First-principles data

When C10H6Se2 in P-1 (+2% biaxial strain in the (001) plane, other dimensions held) is calculated with HSE06+D3, the computed band gap is 3.19 eV.
When Zr3NbMg2C2 in P-6m2 is calculated with HSE, the computed band gap is 0.00 eV.
When ZnMn2CrO6 in R3 (+0.75% biaxial strain in the (0001) plane) is calculated with r²SCAN (remark: doubtful: the cell's symmetry or starting geometry may have kept it from a lower structure), the computed band gap is 0.00 eV.
When Hf2IrPtCu2Al2 in P-4m2 is calculated with M06-SX, the computed band gap is 0.00 eV.
We ran DFT-LDA on PdAuIn in Imma and found that its computed band gap is 0.00 eV.
We ran r²SCAN on Zr2Cd3Ga in Fmmm and found that its computed band gap is 0.00 eV.
When Al3B5P5As3 in P3m1 is calculated with r²SCAN (remark: doubtful: the gap is so narrow that the bands may be crossed or inverted), the computed band gap is 0.02 eV.
When RbScS2 in P6_3/mmc (in the CsScS2 lattice) is calculated with DD-PBE0, the computed band gap is 3.19 eV.
When Cr2HfVN4 in R3m is calculated with r²SCAN (remark: doubtful), the computed band gap is 0.00 eV.
When C4H5NO4S in P-1 is calculated with DD-RSH-CAM, the computed band gap is 6.86 eV.
When MoS2 in R-3m (on the lattice of NbS2) is calculated with HSE06+D3(BJ), the computed band gap is 0.00 eV.
We ran HSE on Ni12AlSi3 in P4/mmm (+4.5% [001] uniaxial strain, lateral dimensions fixed) and found that its computed band gap is 0.00 eV.
We ran GGA-PBEsol on B6PBi3Sb2 in P3m1 (under uniaxial strain of +2.4% in the [1-100] direction) and found that its computed band gap is 0.00 eV.
We ran GW (G0W0 from HSE06) on NaLiWO4 in I-4 (in the NaLiCrO4 lattice) and found that its computed band gap is 8.06 eV.
When PNO2F6 in C2/m (under biaxial strain of +2% in the (001) plane, other dimensions fixed) is calculated with B1WC, the computed band gap is 5.33 eV.
When UFe3B2 in P6/mmm (+1.5% biaxial strain in the (0001) plane) is calculated with M06-SX, the computed band gap is 0.00 eV.